Calculated properties

When a neutral vacancy on the nitrogen sublattice (VN) in Ge₃N₄ (I-43d) (28-atom simulation cell) is calculated with DFT-PBEsol (remark: doubtful), the total magnetic moment per cell is 0.925 μB.

We ran DFT-r2SCAN on a neutral vacancy on the magnesium sublattice (VMg) (site 3 of 3) in Mg₅ZnO₆ (C2/m) (24-atom simulation cell) and found that its total magnetic moment per cell is 2 μB and its highest spin magnetic moment among all atomic sites is 0.254 μB.

We ran DFT-PBEsol on a neutral As vacancy in Al4P3As (P-4m2) (under +1.5% of biaxial strain in the (001) plane, 32-atom cell) (remark: doubtful) and found that its total magnetic moment per cell is 1 μB.

When a neutral Hg vacancy (site 1 of 2) in Mg2Hg2ZnTe5 (Cm) (30-atom cell) is calculated with DFT-PBEsol (remark: doubtful: the moment doesn't fit the electron count, so bands are partly filled on this k-mesh), the total magnetic moment per cell is 0.532 μB and the highest spin magnetic moment among all atomic sites is 0.069 μB.